[HSE06 on r2SCAN geometries] amorphous In-Ga-Zn-O (In:Ga:Zn = 4:2:3), In atom (bonded to 5 O; 3.74 Å from the defect) at interstitial H (charge -1; as a hydroxyl; nearest metals Zn at 2.5 Å, In at 2.5 Å, In at 2.5 Å, In at 2.7 Å and Zn at 2.9 Å) (remark: such values missed their lab check, which had only other elements; a learned potential made the glass; it may ionize in a larger cell; metals trap two of the electrons, and in HSE06 such forms are almost never as stable as charge +1): ¹¹⁵In quadrupolar coupling constant C_Q = 239 MHz
[PBEsol on rescaled r2SCAN geometries] Au (Fm-3m), free-standing 0.62 nm thick (100) film, 3 atomic layers, 300 K, current along [001] (remark: not checked against measurements): ballistic conductance per unit width = 7.85 G₀/nm, ballistic electrical conductance divided by cross-section area = 0.993 ×10¹⁵ S/m², per-area ballistic conductance ratio (G/A)/(G/A)_bulk = 1.12, relative conductivity σ/σ_bulk (constant-τ approximation, same τ for both) = 1.10
[ωB97M-V/C-PCM//B3LYP-D4] F⁻-induced Si–O bond scission in the SiO2 model cluster Si(OH)3-OSiH3 in water, 1 further explicit water, etchant at 1 mol/L, associative path (remark: this method missed its lab check; with so few waters the separated reactants lie too high, so the etchant seems too reactive): reactant-complex free energy at 25 °C, referenced to the free reactants = -20.5 kJ/mol, Gibbs free energy of the first transition state (Si-F bond formation) relative to the separated reactants at 25 °C = 2.5 kJ/mol, ΔG(INT) vs. separated reactants (adduct, 25 °C) = -16.7 kJ/mol, Gibbs energy of the Si–O cleavage transition state (TS2) at 25 °C measured from the reactants at infinite separation = 17.9 kJ/mol, relative free energy of the product complex (PC) at 25 °C, with the sum of the isolated reactants set to zero = -0.4 kJ/mol
[DFT (LDA)] antipolar orthorhombic (Pbca) Hf0.5Zr0.5O2 with La on 6.25% of the cation sites and compensating vacancies on 1.56% of the O sites, clamped to the polar phase's (001) plane at +2% biaxial strain, in its own lowest orientation, one quasi-random Hf15Zr15La2O63 cell (remark: not checked against measurements): shortest lattice parameter of the pseudocubic cell = 4.919 angstrom, intermediate pseudocubic lattice constant = 5.123 angstrom, longest pseudocubic axis = 5.330 angstrom
[r2SCAN+rVV10] ZrO2 with the monoclinic P21/c crystal structure, clamped to the polar phase's (111) plane at +1% biaxial strain, in its own lowest orientation: average Z*_Born(Zr) = 5.32 e, average Z*_Born(O) = -2.66 e
[PBEsol on HSE06 geometries] α-quartz SiO2, Na_i, charge 0, spin 1/2, about C1 symmetry, nucleus: Si with 4 O at 1.69 to 1.76 Å, with the most spin (remark: this charge is never the stable one): net unpaired spin inside the atomic Voronoi polyhedron = 0.527 electrons
[RPBE//PBE0-D3(BJ)] gas-phase reaction CH3CH(CH3)NCHCHNC(CH2)CH3 → CH3CHNCHCHNC(CH2)CH3 + CH3: ΔH_rxn at 298 K = 239.4 kJ/mol
[rev-vdW-DF2] Sb substituting for one Al atom at a depth of 4.7 Å in Al(111): perpendicular height of antimony measured from the outermost atoms of the clean surface = -4.60 angstrom, Sb displacement from the ideal lattice site = 0.10 angstrom, d_min(Sb–Al) = 2.92 angstrom, Sb Bader charge = -1.18 e, maximum atomic displacement d_max in the host = 0.16 angstrom
[LAK on r2SCAN geometries] amorphous InGaZnO4 of low density (5.24 g/cm³), O atom (bonded to 2 In and 2 Zn at 1.92 to 2.16 Å), defect-free, quenched sample 2 (remark: such values missed their lab check; a learned potential made the glass): ¹⁷O quadrupole coupling constant (C_Q) = 1.96 MHz
[r2SCAN+rVV10//rev-vdW-DF2] SiHN(CH3)2(ads) on TaSi2(10-12) with Si termination (remark: the same calculation in rev-vdW-DF2 missed its lab check): formation energy with CH4(g), NH3(g), SiH4(g) and H2(g) as reference species = 0.36 eV
[DFT-r2SCAN] Ru at the Cu/TiN coincidence phase boundary with (111) planes facing each other and Ti-terminated TiN, substituting for Cu 1.1 Å from the interface plane, one solute atom per 0.66 nm², matched at 4:3 surface cells, rotated by 30°, TiN strained by -2.4% and -2.4% (remark: not checked against measurements; an idealized interface, with no sites tried inside the TiN): dopant or impurity segregation energy, bulk Cu substitutional site as zero (negative if trapped) = -0.84 eV
[r2SCAN+rVV10] dimerized Ge(100) slab (2×1 reconstruction, one terminal H per dimer atom), band of the skeletal bend at N bonded to two C and Hf (mixed with the skeletal bend at Hf bonded to Ge and three N; N-C stretch of CH3 bonded to N; the highest in wavenumber of 3 such; one mode per cell) at the reacting site after the step Ge-H* + Hf(NEtMe)4 → Ge-Hf(NEtMe)3* + HNEtMe, 1.3 nm² cell (remark: the product may have lower forms): harmonic wavenumber = 1143 cm-1
[B2GP-PLYP-D3(BJ)//ωB97X-D3(BJ)] gaseous MnI(CO)3, name: tricarbonyliodomanganese (remark: not checked against measurements; a ground state's spin is unsure; spin-contaminated; probably a little low, as the bonds to iodine come out too short): electron affinity at the fixed neutral geometry = 1.38 eV
[B2GP-PLYP-D3(BJ)//ωB97X-D3(BJ)] gas-phase ion-pair formation e⁻ + ZnMe(iBu) → Zn(iBu)⁺ + CH3⁻ + e⁻ (remark: not checked against measurements): thermochemical reaction threshold ΔE(0 K) = 9.76 eV
[r2SCAN+rVV10] BaTiO3(001) slab in the tetragonal P4mm phase between two O-terminated RuO2(110) contacts held at equal potential, 11 cation planes thick, ending in BaO, rutile RuO2 strained to fit the film, single domain, at the interface that the polarization points toward (remark: not checked against measurements; an interface reacted): number of contacts per unit area between film Ba and electrode Ru atoms = 16.5 per nm², shortest contact distance between film Ba and electrode Ru atoms = 3.31 angstrom, ⟨d⟩ of Ba(film)–Ru(electrode) contacts = 3.82 angstrom
[r2SCAN with spin–orbit coupling] orthorhombic CsHg2 (Imma, no. 74), r2SCAN structure, axes a < b < c: G/A (ballistic) across (001) = 0.202 ×10¹⁵ S/m², G/A (ballistic) across (100) = 0.260 ×10¹⁵ S/m², G/A (ballistic) across (010) = 0.209 ×10¹⁵ S/m², G/A (ballistic) across (110) = 0.246 ×10¹⁵ S/m², G/A (ballistic) across (101) = 0.234 ×10¹⁵ S/m², G/A (ballistic) across (011) = 0.204 ×10¹⁵ S/m²
[PBE0-D3(BJ)//ωB97X-D3(BJ)] gaseous NiCl2(NH3), name: amminedichloronickel (remark: not checked against measurements): VIE = 9.83 eV, electron affinity at the fixed neutral geometry = 1.73 eV, EA_adiab = 1.82 eV, anion vertical electron detachment energy (VEDE) = 1.98 eV
[RPBE] Co4/Co(0001), unreacted with the surface (remark: the same calculation in r2SCAN+rVV10 missed its lab check): energy of the heaped or upright form less the flat-lying form = 0.98 eV
[r2SCAN+rVV10//rev-vdW-DF2] reaction Ti(N(CH3)2)4* → Ti(N(CH3)2)3* + N(CH3)2* on Al-terminated γ-TiAl(110) (remark: the same calculation in rev-vdW-DF2 missed its lab check; the slab's lower magnetic state isn't used): activation energy from the adsorbed reactant = 0.10 eV, TS energy vs. gas-phase reactant = -1.66 eV
[ωB97M-V//r2SCAN+rVV10] glassy HfF4, reaction Hf* + 4 F* + 4 Hhfac(g) → Hf vacancy + Hf(hfac)4(g) + 4 HF(g) at a top Hf atom (originally bonded to 6 F), 1.39 nm² cell (remark: r2SCAN+rVV10 missed its lab check on which materials etch; one site of one small amorphous model): total reaction energy per atom removed = 2.08 eV
[r2SCAN-D4/SMD//B3LYP-D4] aqueous cleavage of the Ti-N bond of Ti(OH)3-NHTi(OH)3 (a cluster model of the oxidised surface of a nitride of Ti) by water (helped by NH3), 3 further explicit waters, etchant at 1 mol/L, hydrolysis (remark: this method missed its lab check; the metal has fewer neighbors than in many solids, so may react far more easily than its film; the metal may hold too few waters; ωB97M-V's barriers on metals are below measured ones; forms with a further bridge, which can be much lower, were left out): Gibbs free energy of activation ΔG‡ at 25 °C for the greatest climb from the reactants or any previously reached minimum = 22.0 kJ/mol, log10 of the pseudo-first-order Eyring rate constant per bond in s⁻¹ at 25 °C and 1 mol/L etchant = 8.9
[DFT-r2SCAN] amorphous In-Ga-Zn-O (In:Ga:Zn = 5:1:6), O atom (bonded to 3 In and 1 Zn; 3.21 Å from the defect) at interstitial H (charge +1; as a hydroxyl; nearest metals Zn at 2.5 Å, In at 2.5 Å, Ga at 2.6 Å, Zn at 2.7 Å and Zn at 3.0 Å) (remark: not checked against measurements; a learned potential made the glass; includes a lasting rearrangement of the glass; without the cell's charged background, about 0.2 eV higher per unit of positive charge; with the core hole its sign may differ): O 1s binding energy shift in the initial-state approximation, relative to the O mean in the pristine film = 0.59 eV, initial-state oxygen 1s core-electron binding energy minus that of the same atom without the defect = -0.01 eV
[optB88-vdW//rev-vdW-DF2] CC(O)CHCO* → CHC(C)O* + CO* on Mo(111) (remark: the same calculation in rev-vdW-DF2 missed its lab check): activation energy from the adsorbed reactant = 0.83 eV
[DFT-r2SCAN] L12 TaRh3, r2SCAN structure: G/A (ballistic) across (001) = 0.765 ×10¹⁵ S/m², G/A (ballistic) across (110) = 0.737 ×10¹⁵ S/m², G/A (ballistic) across (111) = 0.750 ×10¹⁵ S/m²